Computed values

AgCu₂BiF₈ [I422], Fe-on-Cu substitution (Fe_Cu), substitution level 1/4; PBEsol (remark: doubtful: the cell isn't fully relaxed); M_tot per cell: 7 μ_B; largest on-site spin moment: 3.701 μ_B
FrRb2Br3 [P-3m1], neutral Fr vacancy, 24-atom cell; revTPSS; M_tot per cell: 0.998 μ_B; largest on-site spin moment: 0.083 μ_B
Cu₄CrSe₄ [I4̄2m], In-on-Cr substitution (In_Cr), substitution level 1/4; HSE06; M_tot per cell: 5.1 μ_B; largest on-site spin moment: 3.110 μ_B
CaB₂N₄H₁₆ [C2/m], Si-on-B substitution (Si_B), substitution level 1/6; BEEF-vdW; M_tot per cell: 1 μ_B; largest on-site spin moment: 0.087 μ_B
RbMgIrCl6 [P312], neutral F interstitial, 27-atom cell; r2SCAN; M_tot per cell: 1 μ_B; largest on-site spin moment: 0.282 μ_B
K4MnBr6 [R-3c], neutral K vacancy (6-fold site), 44-atom cell; r²SCAN+rVV10; M_tot per cell: 19 μ_B; largest on-site spin moment: 4.546 μ_B
Ge₂SnF₈ [C2/m], S-on-F substitution (S_F) (site 3 of 3), substitution level 1/24; r²SCAN+rVV10; M_tot per cell: 1 μ_B
Ga4P3As [P2221], Ge substituting for As, 1 in 4; r²SCAN+D3(BJ) (remark: doubtful); M_tot per cell: 0.222 μ_B; largest on-site spin moment: 0.053 μ_B
SiSSe [C2/m], B-on-Si substitution (B_Si), substitution level 1/12; LDA; M_tot per cell: 0.964 μ_B; largest on-site spin moment: 0.250 μ_B
CaNi₃Cu₂ [P6/mmm], Co-on-Ni substitution (Co_Ni), substitution level 1/18; PBEsol (remark: doubtful); M_tot per cell: 2.208 μ_B
3R-CuInO₂, Re-on-In substitution (Re_In), substitution level 1/7; PBEsol+U (remark: doubtful: the moment doesn't fit the electron count, so bands are partly filled on this k-mesh); M_tot per cell: 2.88 μ_B; largest on-site spin moment: 2.135 μ_B
NaHCN₂ [Pbcm], neutral antisite N on the C sublattice (N_C), supercell size: 40 atoms; r²SCAN+rVV10; M_tot per cell: 1 μ_B; largest on-site spin moment: 0.262 μ_B
InAl₂As₃ [Cc], Ti-on-Al substitution (Ti_Al) (site 1 of 2), substitution level 1/12; r²SCAN+rVV10; M_tot per cell: 1 μ_B; largest on-site spin moment: 0.848 μ_B
Ca₄Al₆O₁₃ [I4̄3m], Sn-on-Al substitution (Sn_Al), substitution level 1/12; HLE16; M_tot per cell: 0.999 μ_B; largest on-site spin moment: 0.339 μ_B
V₂Pt₉Ag [P4/mmm], Au-on-Pt substitution (Au_Pt) (site 1 of 4), substitution level 1/18; PBEsol (remark: doubtful); M_tot per cell: 1.641 μ_B
Pd13Au3 [Amm2], Fe substituting for Pd (site 1 of 7), 1 in 26; PBEsol (remark: doubtful); M_tot per cell: 8.164 μ_B
BaLa₂FeS₅ [I4/mcm], neutral La vacancy (V_La), supercell size: 36 atoms; PBEsol (remark: doubtful: it relaxed to a cell whose proportions differ from the given one's by over 8%); M_tot per cell: 19 μ_B; largest on-site spin moment: 3.255 μ_B
Al₂MnWO₈ [Cmmm], neutral antisite Al on the W sublattice (Al_W), supercell size: 48 atoms; LDA (remark: doubtful: the moment doesn't fit the electron count, so bands are partly filled on this k-mesh); M_tot per cell: 9.105 μ_B; largest on-site spin moment: 2.443 μ_B
WVO₄ [P4̄2₁m], Nb-on-W substitution (Nb_W), 12.5% Nb substitution; LDA (remark: doubtful: the cells may be in different spin or electronic states, so their differences needn't come from the stated change); M_tot per cell: 17.66 μ_B
Cd₃ZnS₃Te [P3m1], Au-on-Zn substitution (Au_Zn), substitution level 1/4; TASK (remark: doubtful: the moment doesn't fit the electron count, so bands are partly filled on this k-mesh); M_tot per cell: 0.556 μ_B; largest on-site spin moment: 0.079 μ_B
In₂S₃ [R3̄c], As-on-S substitution (As_S), substitution level 1/18; r²SCAN+D3(BJ); M_tot per cell: 1 μ_B; largest on-site spin moment: 0.424 μ_B
PdPbF6 [R-3m], neutral H interstitial, 32-atom cell; EV93; M_tot per cell: 0.999 μ_B; largest on-site spin moment: 0.638 μ_B
NaH4AsO5 [P21/m], N substituting for O (next to 1 As and 3 H), 5% N; HSE06; M_tot per cell: 1 μ_B
Sc2In3N5 [R3m], neutral Sc vacancy (site 2 of 2), 30-atom cell; PBEsol+SOC; M_tot per cell: 2.998 μ_B; largest on-site spin moment: 0.521 μ_B; magnitude of the largest atomic orbital magnetic moment: 0.003 μ_B